## tetragonal Ta<sub>4</sub>BeAl (P4/mcc), (310) surface plane
r2SCAN results
E<sub>vac</sub> − E<sub>F</sub>: 4.20 eV